Simulation summary

GeSiN₂O [Cc], (010) surface, t_film = 8.5 Å | HSE06@PBE | ionization potential: 7.49 eV
MoSSe, two-dimensional structure | PBEsol (remark: doubtful) | ionization potential: 6.05 eV
Na₂HgO₂ [I4/mmm], (100) surface, t_film = 6.9 Å | PBE | ionization potential: 3.19 eV
wurtzite HgTe, (101̄0) surface, t_film = 12.0 Å | PBEsol | ionization potential: 4.87 eV [experiment: HgTe (F-43m): ionisation energy = 5.5 eV (photoelectric threshold)]
InAl2Sb3 [P3m1], (11-20) surface, 6.6 Å film | HSEsol | ionization potential: 5.27 eV
SnSi₂Ge₃ [Pmn2₁], (100) surface, hydrogen-terminated film, 6.2 Å thick | rev-vdW-DF2 | ionization potential: 4.91 eV
TiGeO₄ [Cmmm], (010) surface, t_film = 16.3 Å | PBE | ionization potential: 7.60 eV
Cs₂GeCl₆ [Fm3̄m], (111) surface, t_film = 5.7 Å | HSE06@PBE | ionization potential: 7.52 eV
MgSiO₃, thin film exposing the (100) face, slab thickness of about 10 Å, indexed in the ordered cell, Si atoms nearest the surface replaced with Sn | revTPSS | ionization potential: 6.35 eV
ZrSn₃Se₈ [P3̄m1], two-dimensional structure, 2L | LDA | ionization potential: 6.19 eV
GeSi2N4 [P21/m], (010) surface, 5.9 Å film | revPBE+D3 | ionization potential: 5.94 eV
hexagonal diamond (C), (101̄1) surface, hydrogen-terminated film, 8.7 Å thick | PBE | ionization potential: 3.29 eV